the reaction NbCp2* + H* → Nb(Cp)* + CpH* on Si-terminated NbSi2(10-12) was studied in rev-vdW-DF2 (remark: this method missed its lab check; a lower path, on which other bonds change too, may exist; the barrier may be far too high, as the path may not begin at the reactant's lowest pose; only an estimate, as no saddle converged), where its reaction barrier referenced to the separately adsorbed reactants equals 1.45 eV.